Calculated properties

Calculations on Hf3Zn3C [Fd-3m] with r²SCAN yield a nearest neighbours (Hf–C) of 2.27 Å and a nearest neighbours (Zn–Zn) of 2.59 Å.
With r²SCAN, we obtain for monoclinic InAs3O9 [Cc] a nearest neighbours (As–O) of 1.63 Å and a nearest neighbours (In–O) of 2.12 Å.